Computed values

DFT (r2SCAN) run on Dy-Au-Ga compound Dy2Au3Ga5 (space group Ibam, No. 72), (120)-oriented surface finished: work function = 4.12 eV
r2SCAN+rVV10 run on Li2ZnSiS4 (space group I-42m, No. 121) finished: net moment = 0.00 μB per atom